PBEsol run on La2O6SbSc (R3, No. 146) (remark: doubtful) finished: hole mass (harmonic mean over directions) = 5.389 m_e